Simulation summary

Within DD-PBE0 on HSE06 geometries, a substitutional Na impurity at the Al site (Na_Al) in alpha-Al2O3 [R-3c] (charge -1, spin 1/2, about C1 symmetry, nucleus: Al with 6 O at 1.81 to 2.04 Å, 1.88 Å from the atom with the most spin) (remark: the isotropic part lacks core polarization) is found to have an isotropic ²⁷Al hyperfine coupling a of -27.8 MHz and an axial ²⁷Al hyperfine coupling b (A∥ = a + 2b) of 1.00 MHz.